r2SCAN run on Zr5Pb3P in P6_3/mcm finished: average volume per atom = 21.9 A^3/atom
r2SCAN run on Tl2Ba2O3 in I2_13 finished: calculated density = 8.23 g/cc, formation energy ΔEcp relative to the most competing phases = -32 meV atom⁻¹, cohesive energy per atom = 4.30 eV per atom
phonons alone in PBEsol, at 300 K run on Be2Zn2P3 in I-4m2 finished: electron MFP at 300 K = 6.0 nm
r2SCAN+rVV10 run on K2Ta2NiAs4 in C222 finished: average volume per atom = 24.4 A^3/atom
r2SCAN run on CaSc3N4 in Pm-3m (remark: the magnetic order is undecided) finished: total magnetic moment per atom = 0.06 μB per atom
HSE06 run on Rb2NaYSb2 in P-4m2 finished: theoretical direct band gap = 2.22 eV
r2SCAN run on Rb2BiF5 in P4mm finished: calculated density = 3.73 g/cc, formation energy ΔEcp relative to the most competing phases = 125 meV atom⁻¹, cohesive energy per atom = 3.72 eV per atom
r2SCAN+rVV10, averaged at 300 K run on cubic double perovskite strontium aluminum tantalate finished: average hole effective mass = 1.78 m_0